First-principles data

With HSEsol, we obtain for Sr2SnSiN4 in P21 a volume of 14.5 Å³/atom.

With HSE06, we obtain for Sr29La2O32 in I4/mmm a volume of 17.4 Å³/atom.

With r2SCAN, we obtain for LaAgGaTaO$_{6}$ in P2$_{1}$ a volume of 12.0 Å³/atom.

Calculations on Li$_{8}$Sr$_{3}$Ca$_{3}$CuP$_{3}$N$_{12}$ in P2$_{1}$ with HSE06 yield a volume of 12.3 Å³/atom.

Calculations on La$_{14}$Bi$_{4}$O$_{12}$S$_{15}$ in C2/m with r²SCAN+rVV10 yield a volume of 22.3 Å³/atom.

With r2SCAN, we obtain for the manganese iron osmium nitride Mn$_{3}$Fe$_{3}$OsN$_{7}$ in R3 (spin-paired calculation) a volume of 9.6 Å³/atom.

With r2SCAN, we obtain for triclinic CsTa2WTeSe3S2 in No. 1 a volume of 28.3 Å³/atom.

With r2SCAN, we obtain for the nickel indium antimonide Ni$_{3}$In$_{2}$Sb in P6/mmm a volume of 17.0 Å³/atom.

Calculations on Be$_{6}$BN$_{4}$ in R3m with r2SCAN yield a volume of 6.8 Å³/atom.

With r²SCANh, we obtain for Mg$_{2}$Cr$_{8}$Pd$_{9}$Pt$_{4}$Cu in P4/mmm a volume of 14.6 Å³/atom.

Calculations on tetragonal KTi4As3O2 in P4/mmm with r2SCAN yield a volume of 18.0 Å³/atom.

With r2SCAN, we obtain for BaPdCd$_{2}$ intermetallic in Cmcm a volume of 26.3 Å³/atom.

With r2SCAN, we obtain for Fe$_{2}$VAl intermetallic in I4/mmm a volume of 11.3 Å³/atom.

Calculations on the titanium vanadium germanide TiVGe in I4/mmm with r2SCAN yield a volume of 15.1 Å³/atom.

With r²SCAN+rVV10, we obtain for the cesium tin selenide CsSn$_{7}$Se$_{14}$ in R$\bar{3}$ a volume of 36.1 Å³/atom.

Calculations on Ca3Au4Ga7 in Immm with r2SCAN yield a volume of 19.8 Å³/atom.

Calculations on Sm$_{18}$Si$_{4}$As$_{17}$ in R$\bar{3}$m with r2SCAN yield a volume of 25.4 Å³/atom.

With HSE06, we obtain for the cadmium zinc oxide Cd$_{2}$ZnO$_{3}$ in Imm2 a volume of 14.7 Å³/atom.

Calculations on CaZr(PO$_{4}$)$_{2}$ in I$\bar{4}$m2 with r2SCAN yield a volume of 11.2 Å³/atom.

Calculations on Na$_{14}$Li intermetallic in I4/m with r2SCAN yield a volume of 36.5 Å³/atom.

Calculations on Mo3SClF23 in P1 with optB86b-vdW yield a volume of 15.1 Å³/atom.

With r²SCAN+U, we obtain for LiMgNiO3 in Cm a volume of 8.6 Å³/atom.

With r2SCAN, we obtain for the rubidium osmium oxide Rb$_{2}$Os$_{2}$O$_{9}$ in C2/m a volume of 17.6 Å³/atom.

Calculations on BaBe$_{13}$ intermetallic in Fm$\bar{3}$c with r2SCAN yield a volume of 10.7 Å³/atom.